Computed values

- clean AlN(10-10), surface N atom (bonded to 3 Al, and to Hf of the adsorbate; 0.1 Å above the adsorbate-free surface's top heavy atom) beside intact adsorbed Hf(NMe2)4, adsorbed at an areal density of 0.59/nm²: r²SCAN+rVV10 (remark: partly dissociated, with a bond stretched by over 18%) length of the shortest nitrogen–aluminum bond 1.83 Å, max. N-Al bond distance 1.97 Å, r(N_surf–Hf_ads) 2.32 Å